DFT results

[PET-OMat-S (machine-learned potential)] trigonal AlIn2P2As (space group P3m1), Zn-for-Al substitution (ZnAl), at a (0001) biaxial strain of +1.5% (ordered structure's axes), site fraction 1/4: substitution energy = 0.96 eV
[DFT (PBEsol)] hexagonal SnCdZr4C2 (space group P-6m2), Pb-for-Sn substitution (PbSn), 1/4 substitution (remark: doubtful: it includes the strain energy of another functional's geometry): substitution energy = 0.52 eV
[MACE-MPA-0 (machine-learned potential)] rhombohedral Li5NCl2 (space group R-3m), Si-for-N substitution (SiN), 1/4 substitution: substitution energy = 3.15 eV
[PET-OMAD-S (machine-learned potential)] hexagonal TlNi2Li (space group P63/mmc), Cd-for-Li substitution (CdLi), 1/6 substitution: substitution energy = 0.44 eV
[PET-MAD-S 1.6 (machine-learned potential)] HfGeO4 (space group Cmmm), Ga substituting for Ge, 1 in 4: substitution energy = 1.01 eV
[DFT (PBEsol)] rhombohedral CdMg3S4 (space group R3m), In-for-Cd substitution (InCd), -1.5% (111) epitaxial strain, dopant fraction 1/4: substitution energy = 1.27 eV
[r2SCAN meta-GGA] trigonal strontium disilicide (space group P-3m1), Sb-for-Si substitution (SbSi), 1/18 substitution (remark: doubtful: it includes the strain energy of another functional's geometry): substitution energy = 0.46 eV
[PET-OMat-S (machine-learned potential)] cubic RuGe (space group Pm-3m), Pd-for-Ru substitution (PdRu), 1/16 substitution: substitution energy = 0.38 eV